Computed values

## Ir4ScB (P6/mmm, No. 191)
r2SCAN results
states at Fermi level with spin-orbit coupling: 0.74 per eV per atom
cohesive energy with spin-orbit coupling: 6.37 eV/atom

## Ti3CrTe8 (R-3m, No. 166)
r2SCAN+rVV10 results
electrons per atom (filled shells, Te 5p): 4.4
band centre from the Fermi level (filled shells, Te 5p): -2.57 eV